Calculated properties

Crystal, Symmetry, System, Functional, Remark, Result
tetragonal Sc2HfTaO, No. 123, -, CHGNet 0.3.0 (machine-learned potential), -, softest optical mode frequency at q = 0 (negative if unstable) -142.0 cm-1
trigonal SrAg2Te2, No. 164, -, MACE-MPA-0 (machine-learned potential), -, softest optical mode frequency at q = 0 (negative if unstable) 28.10 cm-1
LaCoP, I41md, on the lattice of LaRhP, DFT-PBEsol, -, softest optical mode frequency at q = 0 (negative if unstable) 73.63 cm-1
CB4Cl6O, R3m, -, SevenNet-0+D3(BJ) (machine-learned potential), -, softest optical mode frequency at q = 0 (negative if unstable) -26.45 cm-1
tetragonal MgCuZn2Se4, No. 121, on the lattice of MgAgZn2Se4, DFT-HSE06, -, softest optical mode frequency at q = 0 (negative if unstable) 63.44 cm-1
GeBi2Te4, R-3m, at 1.5 GPa, DFT (LDA), -, softest optical mode frequency at q = 0 (negative if unstable) 36.92 cm-1
NbNiCu2, P4mm, -, HISS, -, softest optical mode frequency at q = 0 (negative if unstable) 141.3 cm-1
rhombohedral Mg2Zn3S4Te, No. 160, +0.75% biaxial strain in the (0001) plane, DFT-PBEsol, -, softest optical mode frequency at q = 0 (negative if unstable) 25.34 cm-1
trigonal CeZrPd2Sb2, No. 164, -, MACE-MPA-0 (machine-learned potential), not the ground state, softest optical mode frequency at q = 0 (negative if unstable) 65.62 cm-1
MgZn4O5, I-4m2, -, vdW-DF2, -, softest optical mode frequency at q = 0 (negative if unstable) 90.89 cm-1
rhombohedral Na2ScO6I, No. 148, -, MACE-MPA-0 (machine-learned potential), -, softest optical mode frequency at q = 0 (negative if unstable) 56.30 cm-1
CaInAuAl, Cmc21, -, DFT-PBEsol, -, softest optical mode frequency at q = 0 (negative if unstable) 69.16 cm-1; e-ph coupling constant 0.262; electronic MFP λe (T = 300 K) 14.05 nm
gamma-TaNO, -, -, DFT-r2SCAN, -, softest optical mode frequency at q = 0 (negative if unstable) 71.71 cm-1; ε∞ (isotropic average) 6.715; zero-frequency electronic refractive index (directional average) 2.591
Ga2Al2BAs5, R3m, -, DFT-PBEsol, -, softest optical mode frequency at q = 0 (negative if unstable) 43.86 cm-1
tetragonal Y4AuZn, No. 123, -, DFT-r2SCAN, -, softest optical mode frequency at q = 0 (negative if unstable) 48.41 cm-1
orthorhombic K3Na6As2P, No. 71, -, DFT-r2SCAN, -, softest optical mode frequency at q = 0 (negative if unstable) 55.88 cm-1
hexagonal CsAlSi, No. 194, -, PET-OMat-S+D3(BJ) (machine-learned potential), -, softest optical mode frequency at q = 0 (negative if unstable) 35.23 cm-1
tetragonal Rb2CaMgBi2, No. 115, -, SOGGA, -, softest optical mode frequency at q = 0 (negative if unstable) 50.20 cm-1
rhombohedral LiSr2O6I, No. 148, -, DFT (LDA), -, softest optical mode frequency at q = 0 (negative if unstable) 53.68 cm-1
tetragonal ScCuOTe, No. 129, -, PET-OMAD-S (machine-learned potential), -, softest optical mode frequency at q = 0 (negative if unstable) 41.69 cm-1
tetragonal La2ScAg3, No. 123, -, DFT-PBEsol, -, softest optical mode frequency at q = 0 (negative if unstable) 52.96 cm-1
Rh2CoAl4, R-3m, -, MACE-MPA-0 (machine-learned potential), -, softest optical mode frequency at q = 0 (negative if unstable) 105.2 cm-1
AgTaCl6, R-3, at 1 GPa, DFT-HSE06, -, softest optical mode frequency at q = 0 (negative if unstable) 40.18 cm-1
tetragonal Pt3Pd, No. 139, +1.5% biaxial strain in the (001) plane, DFT-r2SCAN, -, softest optical mode frequency at q = 0 (negative if unstable) 108.3 cm-1